First-principles data

| Compound | Symmetry | System | Theory | Remark | Result |
|---|---|---|---|---|---|
| CoNiGe4 | R-3m | - | DFT (LDA) | - | mean atomic volume 14 A^3/atom |
| AgPd | Pmmn | 2 + 2 superlattice | DFT-PBE | - | density 10.82 g/cm3; ⟨d$_{NN}$⟩ 2.804 Å; cell length a 2.847 Å; b-axis length 4.052 Å; c-axis length 5.704 Å; average bond length from Ag to its 12 closest atoms 2.862 Å |
| K$_4$BrClI$_2$ | Cm | 1/1 SL | PET-OMAD-S+D3(BJ) (machine-learned potential) | - | compression modulus 17 GPa |
| MoSeTe | - | sheet, two layers, parallel, Se over a hollow | DFT-PBEsol | doubtful | ionization potential 4.2 eV |
| gallium selenide GaSe | - | atomically thin sheet, bilayer, 180° twist, Se above a hollow site | PBE+D3(BJ) | - | ionization potential 5.4 eV |
| molybdenum selenide MoSe$_2$ | - | atomically thin sheet | GLLB-SC | - | calculated band gap 2.1 eV |
| RbAu$_3$PBr | P3m1 | - | DFT-PBEsol | - | density 7.722 g/cm3; ⟨d$_{NN}$⟩ 2.562 Å; cell length a 5.862 Å; c-axis length 5.689 Å; average bond length from Br to its 3 closest atoms 2.695 Å |
| GeScSbSe$_4$ | - | atomically thin sheet, 180°-twisted bilayer, Se-on-Se stacking | PBE+D3(BJ) | doubtful | electron affinity χ 4.8 eV |
| Sn$_2$S$_3$Te | C2 | - | DFT-r2SCAN | - | mean atomic volume 32 A^3/atom |
| Ti$_2$Pt$_2$SiGe | P$\bar{4}$m2 | 1/1 SL | DFT (LDA) | doubtful | mean clamped-ion dielectric constant 18.67; zero-frequency electronic refractive index (directional average) 4.321 |
| zirconium tungsten nitride ZrWN$_2$ | P$\bar{3}$m1 | - | DFT-r2SCAN | - | calculated band gap 0.0 eV |
| intermetallic Nb$_2$Mo$_3$W$_3$ | R$\bar{3}$m | 2/2 SL | DFT-r2SCAN | - | density 13.09 g/cm3; ⟨d$_{NN}$⟩ 2.760 Å; cell length a 9.030 Å; c-axis length 11.05 Å; average bond length from Mo to its 8 closest atoms 2.764 Å; average bond length from W to its 8 closest atoms 2.765 Å |
| zirconium molybdenum tungsten nitride Zr$_2$MoWN$_4$ | P$\bar{6}$m2 | 2/2 SL | DFT-PBE | - | mean atomic volume 13 A^3/atom |
| BeBrCl | Pbam | 1/1 SL | HSE06@PBE | - | calculated band gap 6.9 eV |
| PtClBr | - | sheet, two layers, turned 180°, Br over Br | PBE+D3(BJ) | - | D(E) averaged from about 0.2 eV below to about 0.2 eV above E$_F$ 1.887 states/eV per atom; bilayer E$_{bind}$ per unit area 0.381 J/m2 |
| CdHgTe2 | P3m1 | - | PBEsol+D3(BJ)+SOC | doubtful: it includes the strain energy of another functional's geometry | formation energy -0.2 eV atom⁻¹ |